DFT results

reaction of the OH⁻ anion with Al(OH)F(H$_{2}$O)–NHAl(OH)$_{2}$(H$_{2}$O) (model compound for AlN) that cleaves the Al–N linkage in water, microsolvated by 3 additional H2O, c(etchant) = 1 mol/L, bond hydrolysis by LC-ωPBE-D3(BJ)/SMD//B3LYP-D4 (remark: this method missed its lab check; includes the metal's uptake of water; the metal may hold too few waters; forms with a further bridge, which can be much lower, were left out) → Gibbs free energy of the reactant complex relative to the separated reactants at 25 °C -52.3 kJ/mol, free energy barrier to Al–N bond breaking measured from the isolated reactants at 25 °C -1.9 kJ/mol, ΔG$_{PC}$ relative to isolated reactants (T = 25 °C) -89.1 kJ/mol